Computed values

| Formula | Space group | Case | Method | Remark | Result |
|---|---|---|---|---|---|
| alpha-iodic acid | - | neutral H vacancy defect (VH), under hydrogen-rich conditions | r2SCAN+rVV10 | - | unrelaxed formation energy 3.15 eV; change of net moment 1 μB |
| Ba₃MgO (1 1 1) surface | Pm3̄m | terminated by half a layer of O, with Ba₃Mg beneath | r2SCAN+rVV10 | - | outer atoms move out from slab middle (O) -0.68 Å |
| NiInGaF₆ (112̄0) surface | P312 | F-terminated, with F and F beneath | r2SCAN+U | - | surface energy 0.48 J/m2 |
| Sr₂CeO₄ (distrontium cerate) | Pbam | (1 0 0) surface, O-terminated, with O and Sr beneath | DFT (r2SCAN) | - | outer atoms move out from slab middle (O) -0.28 Å |
| Zr₃NbS₈ | R3̄m | - | r2SCAN+rVV10 | - | energy of formation -1.60 eV/atom |
| Rb8ThO6 | R-3 | - | r2SCAN+rVV10 | - | nearest neighbours (Th–O) 2.40 Å; nearest neighbours (Rb–O) 2.64 Å |
| β-molybdenum monoboride (0 1 0) surface | Cmcm | Mo-terminated, with B beneath | DFT (r2SCAN) | - | outer atoms move out from slab middle (Mo) -0.11 Å |
| HfCrC (112̄0) surface | P6̄2m | terminated by half a layer of Cr, with 2 Cr beneath | DFT (r2SCAN) | - | work function 3.88 eV |
| orthorhombic EuNbO₃ (1 1 0) surface | - | terminated by half a layer of Nb, with O beneath | DFT (r2SCAN) | - | moment within spheres of topmost atoms (Eu) 6.56 μB |
| ordered Ga₀.₅Al₀.₅P (1 0 0) surface | P4̄m2 | GaP-terminated, with AlP beneath, from the bulk band edges | hybrid DFT (HSE06) | - | electron affinity 3.75 eV |
| La₃AsO₃ (1 0 0) surface | C2/m | O-terminated, with La beneath | DFT (r2SCAN) | - | filled surface states above valence top 0.14 eV; tensile surface stress averaged over directions 1.0 N/m |
| Ba₂MgAs₂ (0 1 0) surface | Cmc2₁ | Ba-terminated, with As beneath, from the bulk band edges | hybrid DFT (HSE06) | - | ionization energy 3.13 eV |
| Ba₂Ta₆O₁₅(TeO₃)₂ (1 1 1) surface | C2/m | O-terminated, with O, Te, O, Ba and O beneath, from the bulk band edges | hybrid DFT (HSE06) | - | electron affinity 3.78 eV |
| Bi2O2Se | I4/mmm | (103) surface, ending in O over Bi | DFT (r2SCAN) | - | calculated gap at face 0.84 eV |
| Cd2SnGeP4 | I-4 | Sn vacancy | r2SCAN with HSE06 band edges | further charges may be stable | transition level above valence band (+2/0) 0.40 eV; transition level below conduction band (+2/0) 1.00 eV |
| Cs2LiScCl6 | R-3m | O on Cl's site, site 18h at 0.16 0.84 0.04, in the growth that favours it most | r2SCAN+rVV10 with HSE06 band edges | - | formation energy with Fermi level at valence band top (charge +1) 0.82 eV; formation energy with Fermi level at valence band top (charge 0) 2.30 eV; formation energy with Fermi level at valence band top (charge -1) 3.88 eV |